Zn substituting for Mg (ZnMg) (site 1 of 2) in Mg₃Pt₁₂Au (No. 123) (1/6 substitution) was studied in DFT-r2SCAN, where its density of states within about 0.4 eV of the Fermi level equals 0.766 states/eV per atom.

Within DFT-HSE06, a (112̄0)-oriented Ga₃AlAs₃Sb surface (No. 160) (10.2 Å thick film) is found to have an ionization energy of 5.2 eV.

Within rev-vdW-DF2, Bi₅SbTe₈S (No. 8) is found to have a theoretical band gap of 0.4 eV.

Within DFT (LDA), Ir3NiB3 (R-3) is found to have a density of states within about 0.4 eV of the Fermi level of 0.367 states/eV per atom.

A slab model of the (010) surface of TiV₆Mo₅ (film thickness ~13 Å, {110}-oriented with respect to the parent cubic axes, W in place of the outermost V) was studied in DFT-HSE06, where its density of states within about 0.2 eV of the Fermi level equals 0.723 states/eV per atom.

The (010) surface of VPd5 (Cmmm) (22.8 Å film) was studied in vdW-DF-cx, where its net magnetic moment equals 0.1 μB/atom.

Within DFT-r2SCAN, a (001)-oriented AgS₂ surface (No. 205) (6.1 Å thick film) is found to have a surface energy of 0.3 J/m2.

Within DFT-HSE06, neutral Ga on the Mg site (GaMg) in Sr₃Mg₂Au₄Ga₂ (No. 164) (33-atom simulation cell, with respect to the elemental phases) (remark: doubtful: it includes the strain energy of another functional's geometry) is found to have a formation energy of 0.2 eV.